Computed values

a symmetry test for piezoelectricity predicts that delafossite CuScO2 (space group R-3m) has an absolute value of the piezoelectric charge constant d33 along the c axis of 0.0 pC/N, a maximum thickness-mode coupling k_t² for longitudinal bulk acoustic waves of 0.0 %, a maximum longitudinal piezoelectric strain coefficient of 0.0 pC/N, a largest e33 over all crystal orientations of 0.00 C/m2, a largest transverse piezoelectric stress coefficient e31,f of a film clamped in plane of 0.00 C/m2 and a g33,max of 0 mV m/N.
a symmetry test for piezoelectricity gives CoNa3H6 (space group R-3, rhombohedral) an absolute value of the piezoelectric charge constant d33 along the c axis of 0.0 pC/N, a maximum thickness-mode coupling k_t² for longitudinal bulk acoustic waves of 0.0 %, a maximum longitudinal piezoelectric strain coefficient of 0.0 pC/N, a largest e33 over all crystal orientations of 0.00 C/m2, a largest transverse piezoelectric stress coefficient e31,f of a film clamped in plane of 0.00 C/m2 and a g33,max of 0 mV m/N.
r2SCAN+rVV10, for one domain at 0 K gives AlLiSiSe4 (space group I222, orthorhombic) an absolute value of the piezoelectric charge constant d33 along the c axis of 0.0 pC/N.
r2SCAN+rVV10, for one domain at 0 K gives CdNa6Te4 (space group P63mc, hexagonal) an absolute value of the piezoelectric charge constant d33 along the c axis of 21.9 pC/N.